First-principles data

compound & symmetry & functional & remark & result \\
\hline
orthorhombic Pb$_{5}$S$_{3}$SeTe & Imm2 & PBEsol & - & softest optical mode frequency at q = 0 (negative if unstable) -31.46 1/cm \\
Hf4ZrFe5 & P4/mmm & MACE-MPA-0 (machine-learned potential) & - & softest optical mode frequency at q = 0 (negative if unstable) 45.06 1/cm \\
tetragonal Mg$_{2}$Pt$_{3}$Ta & P4/mmm & MACE-MPA-0 (machine-learned potential) & - & softest optical mode frequency at q = 0 (negative if unstable) 58.20 1/cm \\
tetragonal MoNb$_{2}$W & P4/mmm & PBEsol & - & softest optical mode frequency at q = 0 (negative if unstable) 129.3 1/cm \\
tetragonal Ag$_{2}$InZn & I4/mmm & PBEsol & - & softest optical mode frequency at q = 0 (negative if unstable) 79.62 1/cm \\
Ti5In2Bi & I4/mmm & PET-OMat-S (machine-learned potential) & - & softest optical mode frequency at q = 0 (negative if unstable) 85.10 1/cm \\
tetragonal Co$_{4}$FeGa$_{5}$ & P4/mmm & PBEsol & - & softest optical mode frequency at q = 0 (negative if unstable) 82.00 1/cm \\
orthorhombic AuNbRu & Cmcm & PBEsol & - & softest optical mode frequency at q = 0 (negative if unstable) 72.13 1/cm \\
tetragonal H$_{4}$NiRb$_{2}$ & I4/mmm & PBEsol & - & softest optical mode frequency at q = 0 (negative if unstable) 57.96 1/cm; average electronic part of the relative permittivity 3.041; mean long-wavelength refractive index 1.744 \\
monoclinic GeSSe & P2$_{1}$/c & PET-OMat-S+D3(BJ) (machine-learned potential) & - & softest optical mode frequency at q = 0 (negative if unstable) 50.93 1/cm \\
Ga4AlP3Sb2 & Cm & PBEsol & - & softest optical mode frequency at q = 0 (negative if unstable) 48.24 1/cm \\
orthorhombic Ag$_{2}$SbSeTe$_{2}$ & Cmc2$_{1}$ & r2SCAN & - & softest optical mode frequency at q = 0 (negative if unstable) 19.28 1/cm \\
monoclinic AgAlSr$_{2}$ & P2$_{1}$/m & PET-OMat-S (machine-learned potential) & doubtful: it relaxed to a cell whose proportions differ from the given one's by over 8% & softest optical mode frequency at q = 0 (negative if unstable) 51.74 1/cm \\
monoclinic CaK$_{2}$S$_{4}$Sn$_{2}$ & C2/m & PBEsol & - & softest optical mode frequency at q = 0 (negative if unstable) 47.88 1/cm \\
tetragonal PbS$_{5}$Sr$_{4}$ & I4/mmm & PET-MAD-S 1.6 (machine-learned potential) & - & softest optical mode frequency at q = 0 (negative if unstable) 40.15 1/cm \\
monoclinic CuAlTe$_{2}$ (copper aluminum ditelluride) & Pm & rVV10 & - & softest optical mode frequency at q = 0 (negative if unstable) 28.87 1/cm \\
Co3Al4 & R3m & MEAM (force field) & doubtful: it relaxed to a cell whose proportions differ from the given one's by over 8% & softest optical mode frequency at q = 0 (negative if unstable) 79.57 1/cm \\
tetragonal Al$_{2}$FeRh & P4/mmm & MACE-MPA-0 (machine-learned potential) & - & softest optical mode frequency at q = 0 (negative if unstable) 152.0 1/cm \\
rhombohedral InSe$_{2}$Y & R3m & PBEsol & - & softest optical mode frequency at q = 0 (negative if unstable) 48.63 1/cm \\
tetragonal Nb$_{6}$PtV & I4/mmm & PET-OMAD-S (machine-learned potential) & - & softest optical mode frequency at q = 0 (negative if unstable) 101.9 1/cm \\
trigonal AgIn$_{2}$Ni$_{2}$ & P$\bar{3}$m1 & PBEsol & - & softest optical mode frequency at q = 0 (negative if unstable) 60.69 1/cm \\
Hf2MnB2 & P4/mbm & SevenNet-l3i5 (machine-learned potential) & - & softest optical mode frequency at q = 0 (negative if unstable) 78.14 1/cm \\
cubic CrMnRuSb & F$\bar{4}$3m & PBEsol & doubtful & softest optical mode frequency at q = 0 (negative if unstable) 197.2 1/cm \\
monoclinic Ni$_{3}$Pt$_{4}$Ta$_{2}$ & C2/m & PBEsol & - & softest optical mode frequency at q = 0 (negative if unstable) 72.21 1/cm \\
trigonal AuCoCuSn$_{3}$ & P$\bar{3}$m1 & PET-OMat-S (machine-learned potential) & - & softest optical mode frequency at q = 0 (negative if unstable) 42.11 1/cm \\
Nb3Ge2 & P4/mbm & PET-OMat-S (machine-learned potential) & - & softest optical mode frequency at q = 0 (negative if unstable) 74.91 1/cm \\
orthorhombic Ag$_{2}$S$_{2}$SnTe & Cmc2$_{1}$ & SevenNet-0 (machine-learned potential) & - & softest optical mode frequency at q = 0 (negative if unstable) 29.93 1/cm \\
orthorhombic FeNb$_{5}$ & Cmmm & MEAM (force field) & - & softest optical mode frequency at q = 0 (negative if unstable) 80.72 1/cm \\
KBaSb & F-43m & PBEsol & - & softest optical mode frequency at q = 0 (negative if unstable) 93.28 1/cm \\
Au2BrI & P42cm & PET-OMat-S+D3(BJ) (machine-learned potential) & - & softest optical mode frequency at q = 0 (negative if unstable) 20.84 1/cm \\
trigonal Cu$_{2}$Ni$_{3}$Ru & P3m1 & PET-OMat-S (machine-learned potential) & - & softest optical mode frequency at q = 0 (negative if unstable) 63.94 1/cm \\
tetragonal HfNi$_{5}$Sc$_{4}$ & P4/mmm & PBEsol & - & softest optical mode frequency at q = 0 (negative if unstable) 50.41 1/cm \\